DFT results

O vacancy with added H near the interface of amorphous Al₂O₃ on monolayer MoS₂, 1.5 Å into the amorphous Al2O3 from interface 1 by TASK (remark: one site in one model; shallow levels aren't counted; the passivant doesn't stay bonded at the defect; includes a wider rearrangement of the stack; its depth differs with its charge) -> charge state stable throughout the bandgap of single-layer MoS₂ 3 e